First-principles data

| formula | system | theory | remark | result |
|---|---|---|---|---|
| TiN(111), with a full layer of O in the places of the next N, and H on one O in three | reaction O-H* + HfCl4 → O-HfCl3* + HCl (first ligand exchange), slab model with a 0.93 nm² lateral cell | RPBE//r2SCAN+rVV10 | r2SCAN+rVV10 missed its lab check on barriers; a higher saddle may lie on the way | ΔE‡ (from the adsorbed state) 0.89 eV; apparent barrier referenced to separated reactants 1.09 eV; reverse barrier height with respect to the products in their adsorbed state 1.11 eV; Ea,overall incl. desorption (largest energy increase from any state to a later one) 1.09 eV |
| clean AlN (101̄0) facet | reaction NH3(g) → NH2* + H* (dissociative adsorption; NH2 goes to the Al atom and H to the N atom) at two top atoms that surface each other across a trough (bare Al and bare N), slab model with a 1.23 nm² lateral cell | HSE06-D3(BJ)//r2SCAN+rVV10 | r2SCAN+rVV10 missed its lab check on barriers | ΔE‡ (from the adsorbed state) 0.16 eV; apparent barrier referenced to separated reactants -1.80 eV; barrier for the reverse reaction 0.30 eV |